Calculated properties

Formula	Space group	System	Method	Remark	Result
MnCoP	Pnma	-	r2SCAN meta-GGA	-	density of states N(E) averaged over approximately E$_{F}$ ± 0.4 eV 0.311 states/eV per atom; near-E$_{F}$ spin polarization -27.25 %; maximum spin magnetic moment on a single atom 2.967 Bohr magnetons
Ti3Mo3Al2C4	P3m1	-	DFT-LDA	-	density of states N(E) averaged over approximately E$_{F}$ ± 0.4 eV 0.417 states/eV per atom
Cu$_{3}$Se$_{2}$	Cm, no. 8	neutral Cu vacancy (8-fold site), 30-atom cell	r2SCAN meta-GGA	doubtful	density of states N(E) averaged over approximately E$_{F}$ ± 0.4 eV 0.599 states/eV per atom
rock-salt ZrC	Fm-3m	neutral C vacancy, 32-atom cell	DFT (PBE)	-	density of states N(E) averaged over approximately E$_{F}$ ± 0.4 eV 0.226 states/eV per atom
La$_{2}$Pd$_{4}$Ga$_{3}$Al$_{3}$	P6/mmm, no. 191	-	DFT (PBE)	-	density of states N(E) averaged over approximately E$_{F}$ ± 0.4 eV 0.422 states/eV per atom
LiPdGa$_{2}$	Fm-3m, no. 225	Au atom occupying a Pd lattice site, 1 in 8	DFT (PBE)	doubtful: the k-mesh, or the interpolation on it, may be too coarse	density of states N(E) averaged over approximately E$_{F}$ ± 0.4 eV 0.239 states/eV per atom
K$_{3}$NaAu$_{8}$	P3m1, no. 156	-	PBE+D3	-	density of states N(E) averaged over approximately E$_{F}$ ± 0.4 eV 0.239 states/eV per atom
Hf3VN4	R-3m	Zr substituting for Hf (site 1 of 2), 16.7% Zr	DFT-LDA	-	density of states N(E) averaged over approximately E$_{F}$ ± 0.4 eV 0.456 states/eV per atom
MgCdCu4	I-4m2	-	DFT (PBEsol)	-	density of states N(E) averaged over approximately E$_{F}$ ± 0.4 eV 0.383 states/eV per atom; ΔH$_{mix}$ relative to MgCu$_{2}$ (Fd-3m) and CdCu$_{2}$ (Fd-3m) -24.10 meV/atom
In$_{4}$PAsSb$_{2}$	R3m, no. 160	neutral As vacancy, 32-atom cell	DFT-LDA	doubtful	density of states N(E) averaged over approximately E$_{F}$ ± 0.4 eV 0.163 states/eV per atom
HfWS$_{2}$Se$_{2}$	P3m1, no. 156	neutral Se vacancy (next to 3 Hf), 24-atom cell	rev-vdW-DF2	-	density of states N(E) averaged over approximately E$_{F}$ ± 0.4 eV 0.242 states/eV per atom
Al4Hf2C5	R-3m	-	AM05	-	density of states N(E) averaged over approximately E$_{F}$ ± 0.4 eV 0.148 states/eV per atom
KCd$_{13}$	Fm-3c, no. 226	Al atom occupying a Cd lattice site (12-fold site), 1 in 26	DFT (PBE)	doubtful: the k-mesh, or the interpolation on it, may be too coarse	density of states N(E) averaged over approximately E$_{F}$ ± 0.4 eV 0.213 states/eV per atom
VCr	Pm-3m, no. 221	Ni atom occupying a Cr lattice site, 1 in 16	PW91	-	density of states N(E) averaged over approximately E$_{F}$ ± 0.4 eV 0.860 states/eV per atom
orthorhombic zirconium ruthenium phosphide	-	Hf atom occupying a Zr lattice site, 25% Hf	DFT (PBE)	-	density of states N(E) averaged over approximately E$_{F}$ ± 0.4 eV 0.544 states/eV per atom
TiWAl6	C2/m	-	AM05	-	density of states N(E) averaged over approximately E$_{F}$ ± 0.4 eV 0.308 states/eV per atom